Computed values

formula; case; functional; remark; Fermi-referenced Mo 3d5/2 XPS binding energy calibrated to a single measured peak [eV]; ΔE_B(Mo 3d5/2) relative to the substrate line [eV]
Mo(110)-(2×1)-O (θ = 1/2, 3-fold hollow sites); "surface Mo atom (bonded to 2 O and 10 Mo, and to Cl of the adsorbate; 1.1 Å below the adsorbate-free surface's top heavy atom; one of 2 alike) beside reacted MoCl5 (split into Cl4Mo (on Mo and O) and Cl (on Mo)), 0.89 nm⁻² coverage"; RPBE ΔSCF on r2SCAN+rVV10 geometries; "its lab check passed, but had no case like this; other products may be lower"; 228.20; 0.30